* Sc2GaAl2N5 (space group R3m), neutral N vacancy (site 4 of 5), 40-atom cell, from the pure elements: PET-OMat-S (machine-learned potential) formation energy 4.00 eV
* TiNi$_3$Si$_4$ (space group Pm, #6), neutral Si vacancy (site 3 of 4), 32-atom supercell, elemental reference states: DFT-r2SCAN formation energy 1.85 eV
* W3VS4Se4 (space group P3m1), neutral S vacancy (site 2 of 4), 36-atom cell, from the pure elements: rVV10 formation energy 1.76 eV
* ordered LaCd$_{0.5}$Zn$_{0.5}$AsO (space group P$\bar{4}$m2, #115), neutral F at an interstitial site, 32-atom supercell, elemental reference states: r2SCAN+rVV10 (remark: doubtful: the cell, or its vacuum, may be too small for this result) formation energy -2.34 eV
* In3Sn5 (space group Pmmm), neutral Sn vacancy (site 2 of 4), 32-atom cell, In-rich: DFT-r2SCAN formation energy 0.17 eV
* Tl$_2$Cu$_2$HfSe$_4$ (space group C2/m, #12), neutral Se vacancy (4-fold site), 27-atom supercell, elemental reference states: r2SCAN+rVV10 (remark: doubtful: it includes the strain energy of another functional's geometry) formation energy 2.65 eV
* MnTi$_3$C$_2$As$_2$ (space group P3m1, #156), neutral Ti vacancy (site 2 of 3), 32-atom supercell, elemental reference states: DFT-HSE06 (remark: doubtful: it includes the strain energy of another functional's geometry) formation energy 5.11 eV
* Ti$_5$Pt$_3$Ni$_2$Ge$_5$ (space group C2, #5), neutral Ti vacancy (site 3 of 3), 30-atom supercell, elemental reference states: DFT-HSE06 (remark: doubtful: it includes the strain energy of another functional's geometry) formation energy 4.70 eV
* ordered Ta$_{0.5}$Nb$_{0.5}$W$_3$ (space group P4/mmm, #123), neutral Nb-on-Ta antisite defect, 32-atom supercell, elemental reference states: PET-OMat-S (machine-learned potential) formation energy 0.12 eV
* Ta$_4$Nb$_3$W (space group P4/mmm, #123), neutral Ta vacancy (14-fold site), 32-atom supercell, elemental reference states: DFT-r2SCAN formation energy 3.97 eV
* Ti$_2$TaB$_6$ (space group P$\bar{3}$1m, #162), neutral Ti vacancy, 54-atom supercell, elemental reference states: DFT-HSE06 (remark: doubtful: it includes the strain energy of another functional's geometry) formation energy 3.74 eV
* CaRh4P3 (space group P4/mmm), neutral Rh vacancy, 32-atom cell, from the pure elements: DFT-HSE06 (remark: doubtful: it includes the strain energy of another functional's geometry) formation energy 2.29 eV
* Ba$_4$Ca$_3$Mg (space group P4/mmm, #123), neutral H at an interstitial site, 32-atom supercell, elemental reference states: DFT-HSE06 (remark: doubtful: it includes the strain energy of another functional's geometry) formation energy -0.71 eV
* La$_2$Sn$_5$ (space group P2/m, #10), neutral N at an interstitial site, 28-atom simulation cell, La-rich chemical potentials: DFT-PBEsol formation energy -0.13 eV
* Ba$_3$MgLa$_3$Se$_8$ (space group R$\bar{3}$m, #166), neutral La-on-Ba antisite defect, 30-atom supercell, elemental reference states: vdW-DF3-opt1 (remark: doubtful: it includes the strain energy of another functional's geometry) formation energy 0.47 eV
* GaBP$_2$ (space group P$\bar{4}$m2, #115), neutral Kr at an interstitial site, 32-atom supercell, elemental reference states: PET-OMat-S (machine-learned potential) formation energy 6.99 eV
* BaFeS$_2$O$_8$ (space group P$\bar{3}$, #147), neutral O vacancy (3-fold site), 36-atom supercell, elemental reference states: DFT-PBEsol formation energy 2.70 eV
* Sc$_3$ZnO (space group Pm$\bar{3}$m, #221), neutral O vacancy, 40-atom supercell, elemental reference states: SevenNet-0 (machine-learned potential) formation energy 6.63 eV
* ZrCu$_5$Al$_7$ (space group C2, #5), neutral Al vacancy (next to 7 Al, 6 Cu and 1 Zr), 26-atom supercell, elemental reference states: DFT-r2SCAN formation energy 1.77 eV
* TiAgAl2 (space group P4/mmm), neutral Ti vacancy, 32-atom cell, from the pure elements: SCAN+rVV10 (remark: doubtful: it includes the strain energy of another functional's geometry) formation energy 2.11 eV
* Ta3WC3 (space group R3m), neutral W interstitial, 28-atom cell, from the pure elements: OFR2 (remark: doubtful: it includes the strain energy of another functional's geometry) formation energy 9.32 eV
* In$_2$GaP$_3$ (space group R3, #146), neutral P-on-Ga antisite defect (site 2 of 2), 24-atom supercell, elemental reference states: DFT-r2SCAN formation energy 2.98 eV
* Ta3W3Mo2 (space group P-1), neutral Mo-on-Ta antisite (next to 8 W), 32-atom cell, from the pure elements: DFT-r2SCAN formation energy 0.18 eV
* Zr$_2$IrPtSi$_2$ (space group Pmn2$_1$, #31), neutral Pt-on-Si antisite defect (next to 3 Ir, 1 Pt and 5 Zr), 24-atom supercell, elemental reference states: PET-OMAD-S (machine-learned potential) formation energy 1.46 eV
* Ni3CuAl2 (space group Cmmm), neutral Ni vacancy (next to 6 Al, 2 Cu and 4 Ni), 36-atom cell, from the pure elements: DFT-r2SCAN formation energy 1.50 eV
* Y10Sn3As3 (space group P-62m), neutral As-on-Sn antisite, 32-atom cell, from the pure elements: DFT-PBEsol formation energy -0.96 eV
* Ga$_5$AlPSb$_5$ (space group P1, #1), neutral P-on-Ga antisite defect (site 3 of 5), 24-atom supercell, elemental reference states: DFT-r2SCAN formation energy 2.05 eV
* Ti2VAu (space group P42/mmc), neutral V vacancy, 32-atom cell, from the pure elements: DFT-r2SCAN (remark: doubtful) formation energy 1.20 eV
* PdCuIn4 (space group I422), neutral N interstitial, 24-atom cell, from the pure elements: DFT-HSE06 (remark: doubtful: it includes the strain energy of another functional's geometry) formation energy 1.49 eV
* Cs$_2$TeCl$_4$I$_2$ (space group I4/mmm, #139), neutral Te vacancy, 36-atom supercell, elemental reference states: r2SCAN+rVV10 (remark: doubtful: it includes the strain energy of another functional's geometry) formation energy 4.87 eV
* Cu6SnO8 (space group Fm-3m), neutral O vacancy, 30-atom cell, from the pure elements: SevenNet-l3i5 (machine-learned potential) formation energy 1.88 eV
* Ti$_6$CuAl (space group P$\bar{6}$m2, #187), neutral Ti vacancy (site 2 of 2), 24-atom supercell, elemental reference states: PET-MAD-S 1.6 (machine-learned potential) formation energy 2.14 eV